DFT results

Q: What does DFT-r2SCAN give for tetragonal Y2InAl2 (#127)?
A: The worst-axis resistivity scaling figure of merit ρ_0 × λ is 23.3 ×10⁻¹⁶ Ω m².

Q: What does DFT-r2SCAN give for SrPd9Ga3 (C2/m)?
A: The worst-axis resistivity scaling figure of merit ρ_0 × λ is 18.4 ×10⁻¹⁶ Ω m².

Q: What does DFT-r2SCAN give for orthorhombic Hf4CuC2 (#63)?
A: The worst-axis resistivity scaling figure of merit ρ_0 × λ is 40.6 ×10⁻¹⁶ Ω m².

Q: What does DFT-r2SCAN give for orthorhombic Co5Ni6Rh (#65)?
A: The worst-axis resistivity scaling figure of merit ρ_0 × λ is 8.15 ×10⁻¹⁶ Ω m² and the current spin polarisation P is 44 %.

Q: What does DFT-r2SCAN give for hexagonal La4In5 (#193)?
A: The worst-axis resistivity scaling figure of merit ρ_0 × λ is 34.9 ×10⁻¹⁶ Ω m².

Task: estimate the DFT-r2SCAN result for monoclinic La2RuAg (#10).
Answer: worst-axis resistivity scaling figure of merit ρ_0 × λ 19.2 ×10⁻¹⁶ Ω m²

Q: What does DFT-r2SCAN give for tetragonal CrAu6Zn (#123)?
A: The worst-axis resistivity scaling figure of merit ρ_0 × λ is 14.3 ×10⁻¹⁶ Ω m².

Q: What does DFT-r2SCAN give for tetragonal Fe4Pt5Ga (#123)?
A: The worst-axis resistivity scaling figure of merit ρ_0 × λ is 34.7 ×10⁻¹⁶ Ω m².

Q: What does DFT-r2SCAN give for orthorhombic La2Pt3Ge (#25)?
A: The worst-axis resistivity scaling figure of merit ρ_0 × λ is 25.1 ×10⁻¹⁶ Ω m².

Task: estimate the DFT-r2SCAN result for La3Zr (I4/mmm).
Answer: worst-axis resistivity scaling figure of merit ρ_0 × λ 12.9 ×10⁻¹⁶ Ω m²

Q: What does r2SCAN+rVV10 give for rhombohedral zirconium monofluoride (#166)?
A: The worst-axis resistivity scaling figure of merit ρ_0 × λ is 137 ×10⁻¹⁶ Ω m².

Task: estimate the r2SCAN+rVV10 result for Y5Sb4Te (Immm).
Answer: worst-axis resistivity scaling figure of merit ρ_0 × λ 45.5 ×10⁻¹⁶ Ω m²

Task: estimate the DFT-r2SCAN result for Sc3Ni2CuZn3 (P-62m).
Answer: worst-axis resistivity scaling figure of merit ρ_0 × λ 14.0 ×10⁻¹⁶ Ω m²

Q: What does DFT-r2SCAN give for tetragonal MgNi4Al8 (#139)?
A: The worst-axis resistivity scaling figure of merit ρ_0 × λ is 16.6 ×10⁻¹⁶ Ω m².

Q: What does DFT-r2SCAN give for hexagonal Hf3Zr3IrBi2 (#189)?
A: The worst-axis resistivity scaling figure of merit ρ_0 × λ is 59.0 ×10⁻¹⁶ Ω m².

Q: What does DFT-r2SCAN give for hexagonal MgCo3B2 (#191)?
A: The worst-axis resistivity scaling figure of merit ρ_0 × λ is 17.3 ×10⁻¹⁶ Ω m².